Relaxed structures from a DFT study of Ir(cod)Cp adsorbed on Ir(111) precovered with 5.6 CO per nm²

They can include metastable forms and reference structures, such as a clean host or a free molecule. Learned potentials proposed many of the starting structures, and made any amorphous part.

A slab (C22H17Ir151O9), relaxed in rev-vdW-DF2 with the first 100 atoms held:
199
Lattice="13.643 0 0 -6.8215 11.8152 0 0 0 32.5" pbc="T T F"
Ir 1.364 0.788 6
Ir 4.093 0.788 6
Ir 6.821 0.788 6
Ir 9.55 0.788 6
Ir 12.279 0.788 6
Ir 0 3.151 6
Ir 2.729 3.151 6
Ir 5.457 3.151 6
Ir 8.186 3.151 6
Ir 10.914 3.151 6
Ir -1.364 5.514 6
Ir 1.364 5.514 6
Ir 4.093 5.514 6
Ir 6.822 5.514 6
Ir 9.55 5.514 6
Ir -2.729 7.877 6
Ir 0 7.877 6
Ir 2.729 7.877 6
Ir 5.457 7.877 6
Ir 8.186 7.877 6
Ir -4.093 10.24 6
Ir -1.364 10.24 6
Ir 1.364 10.24 6
Ir 4.093 10.24 6
Ir 6.822 10.24 6
Ir 0 0 8.228
Ir 2.729 0 8.228
Ir 5.457 0 8.228
Ir 8.186 0 8.228
Ir 10.914 0 8.228
Ir -1.364 2.363 8.228
Ir 1.364 2.363 8.228
Ir 4.093 2.363 8.228
Ir 6.822 2.363 8.228
Ir 9.55 2.363 8.228
Ir -2.729 4.726 8.228
Ir 0 4.726 8.228
Ir 2.729 4.726 8.228
Ir 5.457 4.726 8.228
Ir 8.186 4.726 8.228
Ir -4.093 7.089 8.228
Ir -1.364 7.089 8.228
Ir 1.364 7.089 8.228
Ir 4.093 7.089 8.228
Ir 6.821 7.089 8.228
Ir -5.457 9.452 8.228
Ir -2.729 9.452 8.228
Ir 0 9.452 8.228
Ir 2.729 9.452 8.228
Ir 5.457 9.452 8.228
Ir 0 1.575 10.456
Ir 2.729 1.575 10.456
Ir 5.457 1.575 10.456
Ir 8.186 1.575 10.456
Ir 10.914 1.575 10.456
Ir -1.364 3.938 10.456
Ir 1.364 3.938 10.456
Ir 4.093 3.938 10.456
Ir 6.822 3.938 10.456
Ir 9.55 3.938 10.456
Ir -2.729 6.301 10.456
Ir 0 6.301 10.456
Ir 2.729 6.301 10.456
Ir 5.457 6.301 10.456
Ir 8.186 6.301 10.456
Ir -4.093 8.665 10.456
Ir -1.364 8.665 10.456
Ir 1.364 8.665 10.456
Ir 4.093 8.665 10.456
Ir 6.821 8.665 10.456
Ir -5.457 11.027 10.456
Ir -2.729 11.027 10.456
Ir 0 11.027 10.456
Ir 2.729 11.027 10.456
Ir 5.457 11.027 10.456
Ir 1.364 0.788 12.684
Ir 4.093 0.788 12.684
Ir 6.821 0.788 12.684
Ir 9.55 0.788 12.684
Ir 12.279 0.788 12.684
Ir 0 3.151 12.684
Ir 2.729 3.151 12.684
Ir 5.457 3.151 12.684
Ir 8.186 3.151 12.684
Ir 10.914 3.151 12.684
Ir -1.364 5.514 12.684
Ir 1.364 5.514 12.684
Ir 4.093 5.514 12.684
Ir 6.822 5.514 12.684
Ir 9.55 5.514 12.684
Ir -2.729 7.877 12.684
Ir 0 7.877 12.684
Ir 2.729 7.877 12.684
Ir 5.457 7.877 12.684
Ir 8.186 7.877 12.684
Ir -4.093 10.24 12.684
Ir -1.364 10.24 12.684
Ir 1.364 10.24 12.684
Ir 4.093 10.24 12.684
Ir 6.822 10.24 12.684
Ir -1.354 2.367 14.879
Ir 1.374 2.366 14.896
Ir 4.094 2.35 14.906
Ir 6.804 2.35 14.897
Ir 9.543 2.355 14.883
Ir -2.72 4.733 14.884
Ir 0.019 4.738 14.929
Ir 2.715 4.723 14.906
Ir 5.452 4.731 14.896
Ir 8.182 4.729 14.883
Ir -4.093 7.105 14.894
Ir -1.358 7.095 14.9
Ir 1.36 7.081 14.903
Ir 4.101 7.092 14.926
Ir 6.804 7.092 14.906
Ir 2.732 9.445 14.899
Ir 5.453 9.434 14.905
Ir -5.444 9.459 14.936
Ir -2.744 9.459 14.928
Ir -0.01 9.459 14.905
Ir -6.809 11.808 14.895
Ir -4.093 11.799 14.929
Ir 1.344 11.808 14.904
Ir 4.094 11.807 14.882
Ir 5.465 0.004 14.958
Ir 6.86 3.946 17.049
Ir 1.367 8.656 17.048
Ir 5.435 11.051 17.047
Ir -0.035 1.586 17.05
Ir 2.716 1.594 17.056
Ir 8.224 1.601 17.069
Ir 10.914 1.595 17.059
Ir -1.399 3.916 17.064
Ir 4.08 3.947 17.05
Ir 9.559 3.926 17.063
Ir -2.74 6.267 17.052
Ir 2.728 6.298 17.064
Ir 8.197 6.268 17.051
Ir -1.357 8.648 17.056
Ir 6.806 8.657 17.067
Ir 2.755 11.064 17.056
Ir 5.47 1.636 17.296
Ir 1.368 3.918 17.31
Ir -0.012 6.323 17.305
Ir 5.471 6.28 17.311
Ir -4.107 8.608 17.301
Ir 4.084 8.692 17.308
Ir -2.737 11.028 17.256
Ir 0.051 11.012 17.295
Ir -5.512 11.05 17.295
C 5.459 1.964 19.109
C 1.396 3.736 19.141
C 5.572 6.086 19.138
C -0.039 6.506 19.135
C -4.161 8.37 19.129
C 4.004 8.786 19.143
C 0.245 10.826 19.118
C -2.738 11.062 19.102
C -5.762 11.154 19.119
H 3.073 11.673 19.457
H -2.572 5.166 19.628
H 8.604 1.798 19.667
H 11.916 0.948 19.757
H 8.373 4.997 19.782
O 5.439 2.19 20.247
O 1.392 3.615 20.294
O 5.645 5.948 20.287
O -0.053 6.621 20.289
O -4.21 8.229 20.278
O 3.955 8.842 20.3
O 0.354 10.695 20.265
O -2.741 11.089 20.259
O -5.917 11.214 20.266
C 9.997 0.27 20.487
C 10.488 5.118 20.547
C 9.08 1.472 20.616
C 9.057 5.021 20.628
C 11.463 0.648 20.722
H 5.226 11.596 21.082
H 2.847 11.278 21.156
Ir 9.967 3.183 21.548
H -1.09 2.354 21.597
C 11.6 1.816 21.674
H 7.41 2.271 21.729
C 8.377 1.768 21.825
C -2.644 5.115 21.888
C 8.688 5.04 22.012
H -1.597 5.193 22.169
H 7.672 4.985 22.394
C 9.877 5.096 22.791
C 10.928 1.873 22.942
H 8.01 0.014 23.03
C 8.551 0.977 23.105
H 3.568 11.601 23.08
C 10.033 0.753 23.467
H 11.414 2.474 23.718
H 8.063 1.543 23.914
H 9.93 5.107 23.876
H 10.136 0.696 24.561
